DFT results

According to rev-vdW-DF2, solid Ca(C9H18N)2(tmeda) (C9H18N has SMILES CC1(C)CCCC(C)(C)[N-]1) (crystalline molecular solid, C2/c symmetry, primitive-cell Z = 2) has a mean Ca-N bond length of 2.461 Å, a closest intermolecular H···H contact of 2.23 Å, an intermolecular d$_{min}$(C···H) of 2.83 Å and a closest intermolecular C···C contact of 3.84 Å.